According to r2SCAN+rVV10, La4Si3GeO14 (Pm) has a me* of 0.60 m_0.

According to mBJ, AlCuSe4Si (I-4, #82) has a theoretical energy band gap of 2.42 eV.